formula & space group & theory & volume [Å³/atom] \\
\hline
Rh5Al & P4/mmm & GGA-PBEsol & 13 \\